| formula | space group | functional | formation energy [eV/atom] |
|---|---|---|---|
| CuP2Si | I-42d, no. 122 | PET-MAD-S 1.6 (machine-learned potential) | -0.18 |
| HgPb5Se6 | C2/m, no. 12 | DFT (PBEsol) | -0.45 |